Calculated properties

r2SCAN meta-GGA predicts that Y$_2$ScAg$_3$ in P4/mmm, no. 123 (remark: metallic, and in good metals electrons carry most of the heat) has an electronic thermal conductivity by Wiedemann Franz at 300 K of 35 W/(m K), a bulk over shear modulus of 2.53, a longitudinal sound speed of 4.19 km/s, a transverse sound speed of 2.13 km/s, a mean sound speed of 2.39 km/s, a Debye temperature of 252 K and a minimum lattice thermal conductivity of 0.59 W/(m K).
r2SCAN meta-GGA predicts that VPd in P4/mmm, no. 123 (remark: metallic, and in good metals electrons carry most of the heat) has an electronic thermal conductivity by Wiedemann Franz at 300 K of 41 W/(m K), a bulk over shear modulus of 2.01, a longitudinal sound speed of 5.19 km/s, a transverse sound speed of 2.84 km/s, a mean sound speed of 3.17 km/s, a Debye temperature of 387 K and a minimum lattice thermal conductivity of 1.0 W/(m K).
r2SCAN meta-GGA gives Ca$_2$Pt$_2$Sn in Immm, no. 71 (remark: metallic, and in good metals electrons carry most of the heat) an electronic thermal conductivity by Wiedemann Franz at 300 K of 32 W/(m K), a bulk over shear modulus of 2.31, a longitudinal sound speed of 3.98 km/s, a transverse sound speed of 2.09 km/s, a mean sound speed of 2.33 km/s, a Debye temperature of 246 K and a minimum lattice thermal conductivity of 0.57 W/(m K).
r2SCAN meta-GGA gives Ru$_2$AuAl$_3$ in Cmmm, no. 65 (remark: metallic, and in good metals electrons carry most of the heat) an electronic thermal conductivity by Wiedemann Franz at 300 K of 130 W/(m K), a bulk over shear modulus of 1.78, a longitudinal sound speed of 6.03 km/s, a transverse sound speed of 3.42 km/s, a mean sound speed of 3.80 km/s, a Debye temperature of 471 K and a minimum lattice thermal conductivity of 1.2 W/(m K).
r2SCAN meta-GGA gives La$_2$Y$_2$Rh$_3$ in I2$_1$3, no. 199 (remark: metallic, and in good metals electrons carry most of the heat) an electronic thermal conductivity by Wiedemann Franz at 300 K of 5.6 W/(m K), a bulk over shear modulus of 2.70, a longitudinal sound speed of 3.65 km/s, a transverse sound speed of 1.82 km/s, a mean sound speed of 2.04 km/s, a Debye temperature of 210 K and a minimum lattice thermal conductivity of 0.48 W/(m K).
r2SCAN meta-GGA predicts that Ti$_2$VB$_2$ in P4/mbm, no. 127 (remark: metallic, and in good metals electrons carry most of the heat) has an electronic thermal conductivity by Wiedemann Franz at 300 K of 29 W/(m K), a bulk over shear modulus of 1.22, a longitudinal sound speed of 9.08 km/s, a transverse sound speed of 5.69 km/s, a mean sound speed of 6.26 km/s, a Debye temperature of 832 K and a minimum lattice thermal conductivity of 2.3 W/(m K).
r2SCAN meta-GGA gives YSc$_2$InN in P4/mmm, no. 123 (remark: metallic, and in good metals electrons carry most of the heat) an electronic thermal conductivity by Wiedemann Franz at 300 K of 29 W/(m K), a bulk over shear modulus of 1.31, a longitudinal sound speed of 6.30 km/s, a transverse sound speed of 3.87 km/s, a mean sound speed of 4.28 km/s, a Debye temperature of 475 K and a minimum lattice thermal conductivity of 1.1 W/(m K).
r2SCAN meta-GGA predicts that B19 WIr (remark: metallic, and in good metals electrons carry most of the heat) has an electronic thermal conductivity by Wiedemann Franz at 300 K of 62 W/(m K), a bulk over shear modulus of 1.84, a longitudinal sound speed of 5.43 km/s, a transverse sound speed of 3.05 km/s, a mean sound speed of 3.39 km/s, a Debye temperature of 411 K and a minimum lattice thermal conductivity of 1.1 W/(m K).